Calculated properties

We ran PET-MAD-S 1.6 (machine-learned potential) on a neutral Zr interstitial in Hf3ZrIn3 (space group P63/m) (28-atom cell, from the pure elements) and found that its formation energy is 3.5 eV.
We ran PET-MAD-S 1.6 (machine-learned potential) on Si3GeC2 (space group Cmc21) and found that its bulk modulus is 150 GPa.
When the neutral point defect V_Cd in CdHgSeTe (space group R3m) (supercell of 28 atoms) is calculated with r²SCAN, the mean outward shift of the defect site's first shell of neighbours is -0.314 Å and the largest shift of a host atom is 0.333 Å.
We ran HSE06 on the neutral point defect V_Pt (site 2 of 3) in Ca2Pt4Zn3Ga (space group P-4m2) (30-atom cell, μi = μi(pure element)) (remark: doubtful: it includes the strain energy of another functional's geometry) and found that its formation energy is 1.6 eV.
We ran PET-OMat-S (machine-learned potential) on TaSi2C3 (space group P3m1) and found that its volume is 11 Å³/atom.
When Bi substituting for Si (site 1 of 3) in Co6HfZr2Si6 (space group I4/mmm) (4.17% Bi) is calculated with vdW-DF-cx, the density of states within about 0.4 eV of the Fermi level is 0.614 states/eV per atom.
When Rh2AgZn3 (space group Cmmm) is calculated with PBEsol, the lowest optical phonon at the zone centre (negative if imaginary) is 78.88 cm⁻¹.
When a (1 0 1) slab of HfPd4Zn5 (space group P4/mmm) (film 9.1 angstroms in thickness) is calculated with r²SCAN, the density of states within about 0.2 eV of the Fermi level is 0.485 states/eV per atom.
When the neutral point defect V_In in InAl4N5 (space group Imm2) (supercell of 50 atoms) is calculated with HSE06, the mean outward shift of the defect site's first shell of neighbours is 0.083 Å and the largest shift of a host atom is 0.181 Å.
When the point defect Ga_Ge in Ge3Si3N8 (space group R3) (substituted fraction x = 1/6) is calculated with PBEsol, the net spin moment of the cell is 0.999 μB and the largest spin moment on one atom is 0.098 μB.
When the neutral point defect C_Ge (site 1 of 2) in SnSi4C3Ge2 (space group P3m1) (30-atom cell, μi = μi(pure element)) is calculated with SCAN (remark: doubtful: it includes the strain energy of another functional's geometry), the formation energy is -1.2 eV.
We ran HSEsol on the point defect Ag_Mg in MgTa3B8 (space group P6/mmm) (substituted fraction x = 1/4) and found that its density of states within about 0.4 eV of the Fermi level is 0.209 states/eV per atom.
We ran SevenNet-0 (machine-learned potential) on Pt2NiCuAl6 (space group Cm) and found that its volume is 15 Å³/atom.
When the point defect Li_Cu in gamma-TiCu (space group P4/nmm) (with 5% lithium) is calculated with r²SCAN, the lattice constant a is 3.098 Å, the lattice constant c is 5.896 Å, the mean distance from the doped site to its 9 nearest neighbours is 2.614 Å and the change in volume per atom is 0.297 %.
When the neutral point defect Al_i in Sr2Pd3AlSi4 (space group P-4m2) (supercell of 30 atoms) is calculated with r²SCAN, the largest shift of a host atom is 2.293 Å.
When Nb2CSe2 (space group P-3m1) is calculated with LDA, the density of states within about 0.4 eV of the Fermi level is 0.223 states/eV per atom.
We ran HSE06 on the (311) surface of α-Sn (space group Fd-3m) (7.9 Å film, hydrogen-capped) and found that its electron affinity is 3.6 eV.
When Mg6NiO8 (space group Fm-3m) is calculated with MACE-MPA-0+D3(BJ) (machine-learned potential), the longitudinal speed of sound in a polycrystal is 8.322 km/s, the transverse speed of sound in a polycrystal is 4.850 km/s and the elastic Debye temperature is 747.7 K.
When the point defect Ga_Ge in Cu2CoGeS4 (copper cobalt germanium sulfide) (space group I-42m) (substituted fraction x = 1/4) is calculated with HSE06 (remark: not the ground state; doubtful: the moment doesn't fit the electron count, so bands are partly filled on this k-mesh), the calculated widest gap near the Fermi level is 1.121 eV, the calculated gap between filled and empty levels is 0.000 eV, the net spin moment of the cell is 11.5 μB and the largest spin moment on one atom is 2.495 μB.
We ran rVV10 on Al substituting for Pd in PdNb2S4Se2 (space group C2/m) (1 in 5) and found that its density of states within about 0.4 eV of the Fermi level is 0.188 states/eV per atom.
When a (0 1 0) slab of LaPdGa2Si (space group Imm2) (film 12.6 angstroms in thickness) is calculated with PBEsol, the density of states within about 0.2 eV of the Fermi level is 0.423 states/eV per atom.
When the point defect Na_Sr in SrBi2O4 (space group C2/m) (substituted fraction x = 1/4) is calculated with r2SCAN+D3(BJ), the substitution energy is 5.3 eV.
When MnCuZn2 (space group Pmmm) is calculated with PBEsol, the volume is 13 Å³/atom.
We ran HSE06 on a (0 1 0) slab of InGa4P4As (space group Cm) (film 5.9 angstroms in thickness) and found that its ionization energy is 5.7 eV.
When MoSi3C4 (space group P1) is calculated with vdW-DF-C09, the density of states within about 0.4 eV of the Fermi level is 0.334 states/eV per atom.
When the neutral point defect V_In (site 1 of 6) in In6NPAs4 (space group Pm) (supercell of 24 atoms) is calculated with HISS, the calculated gap between filled and empty levels is 0.000 eV and the largest spin moment on one atom is 0.416 μB.
When a (1 0 1) slab of V2Co2Zn (space group P4/mbm) (film 9.9 angstroms in thickness) is calculated with HSE06, the work function is 3.9 eV.
We ran vdW-DF-cx on Cu3Al (space group I4/mmm) and found that its density of states within about 0.4 eV of the Fermi level is 0.292 states/eV per atom.
We ran LDA on the (11-20) surface of MgZn2SSe2 (space group P3m1) (4.0 Å film) and found that its electron affinity is 3.7 eV.
When Co4CuAl5 (space group P4/mmm) is calculated with WC, the density of states within about 0.4 eV of the Fermi level is 0.431 states/eV per atom.
We ran PET-MAD-S 1.6 (machine-learned potential) on the point defect Cu_Ir in Ti4IrAu (space group P4/mmm) (substituted fraction x = 1/4) and found that its substitution energy is 1.8 eV.
We ran r²SCAN on Ir3RuO8 (space group Immm) and found that its mean distance from Ir to its 6 nearest neighbours is 1.980 Å.